Task: estimate the SCAN result for V2HfTa2C5 (Immm) (+1.6% biaxial strain in the (010) plane) (remark: doubtful: the k-mesh, or the interpolation on it, may be too coarse).
Answer: density of states within about 0.2 eV of the Fermi level 0.372 states/eV per atom

Q: What does SCAN give for rhombohedral NbTiCN (R3m)?
A: The density of states within about 0.2 eV of the Fermi level is 0.336 states/eV per atom and the mean Fermi velocity is 6.444 10⁵ m/s.

Task: estimate the DFT-LDA result for an atomically thin sheet of Nb2PdS4Se2.
Answer: density of states within about 0.2 eV of the Fermi level 0.184 states/eV per atom

Task: estimate the vdW-DF-C09 result for trigonal PbSi2CGe2 (P3m1) ((0001) biaxial strain, ε = +1.6%).
Answer: density of states within about 0.2 eV of the Fermi level 0.249 states/eV per atom

Q: What does PBE+rVV10L give for AlTaS4 (Cmmm)?
A: The density of states within about 0.2 eV of the Fermi level is 0.157 states/eV per atom.

Task: estimate the rev-vdW-DF2 result for tetragonal Cr2PbSiO6 (P4mm) (cell parameters taken from PbCr2GeO6).
Answer: density of states within about 0.2 eV of the Fermi level 0.380 states/eV per atom, spin polarisation near the Fermi level 99.94 % and largest spin moment on one atom 2.188 μB

Q: What does DFT (PBEsol) give for trigonal NiCoPtSi6 (P3m1)?
A: The density of states within about 0.2 eV of the Fermi level is 0.196 states/eV per atom.

Task: estimate the DFT (r2SCAN) result for NiHgF3 (Pm-3m).
Answer: density of states within about 0.2 eV of the Fermi level 0.345 states/eV per atom, spin polarisation near the Fermi level 45.55 % and largest spin moment on one atom 1.802 μB

Q: What does DFT (r2SCAN) give for tetragonal CrHfN2 (P4/mmm)?
A: The density of states within about 0.2 eV of the Fermi level is 0.314 states/eV per atom, the mean Fermi velocity is 6.055 10⁵ m/s, the spin polarisation near the Fermi level is 40.01 % and the largest spin moment on one atom is 3.068 μB.

Task: estimate the DFT (PBE) result for cubic VNi2Sb (Fm-3m).
Answer: density of states within about 0.2 eV of the Fermi level 1.066 states/eV per atom, mean Fermi velocity 2.027 10⁵ m/s, spin polarisation near the Fermi level 57.67 % and largest spin moment on one atom 1.432 μB

Q: What does DFT (PBEsol) give for monoclinic Ni3PtSi4 (Pm) ((001) biaxial strain, ε = +1.5%)?
A: The density of states within about 0.2 eV of the Fermi level is 0.258 states/eV per atom, the energy relative to the unstrained cell is 5.086 meV/atom and the mean in-plane stress, positive in tension is 4.339 GPa.

Task: estimate the rev-vdW-DF2 result for monoclinic MoW2Si6 (C2/m) (uniaxial [100] strain of +1.5%).
Answer: density of states within about 0.2 eV of the Fermi level 0.101 states/eV per atom